Calculated properties

Within PBEsol + transition-state theory with r2SCAN vibrations, LuSi in Cmcm (stoichiometric crystal) (remark: the same calculation in r2SCAN missed its lab check on diffusion in compounds; a lower path may exist) is found to have an Arrhenius activation energy of the c-axis mass-transport diffusion coefficient of Lu (not the tracer coefficient) at 300 °C of 4.51 eV, a lg D of Lu parallel to c at 100 °C, mass-transport diffusivity rather than tracer diffusivity, D in cm² s⁻¹ of -61.8, a lg D of Lu parallel to c at 300 °C, mass-transport diffusivity rather than tracer diffusivity, D in cm² s⁻¹ of -40.5 and a lg D of Lu parallel to c at 400 °C, mass-transport diffusivity rather than tracer diffusivity, D in cm² s⁻¹ of -34.6.

Al$_{2}$Lu in Fd-3m, No. 227 (no deviation from stoichiometry) was studied in r2SCAN + transition-state theory with r2SCAN vibrations (remark: this method missed its lab check on diffusion in compounds; a lower path may exist), where its E$_{a}$ of the net-transport (non-tracer) diffusivity of Lu at 300 °C equals 2.83 eV, its log10 of the mass-transport (non-tracer) diffusion coefficient of Lu in cm²/s at 100 °C equals -40.2, its log10 of the mass-transport (non-tracer) diffusion coefficient of Lu in cm²/s at 300 °C equals -26.8, its log10 of the mass-transport (non-tracer) diffusion coefficient of Lu in cm²/s at 400 °C equals -23.1, its D$_{0}$ of Lu for net transport (not tracer diffusion) equals 0.01 cm²/s and its activation volume describing the pressure dependence of the net-transport, non-tracer diffusivity of Lu equals 1.42 atomic volumes.